Computed values

Mg3Y2Au4 (11-20) surface [P-3m1], 9.5 Å thick layer by MS0 → work function 3.7 eV
KScSe2 (11-20) surface [R3m], 9.8 Å thick layer by r2SCAN meta-GGA → ionization potential 4.5 eV